B3PW91 gives ordered SnS0.5Se0.5Te [P1, #1] (remark: doubtful: it includes the strain energy of another functional's geometry) an E − E(C2 order, 100% unlike pairs) of 5.039 meV atom⁻¹.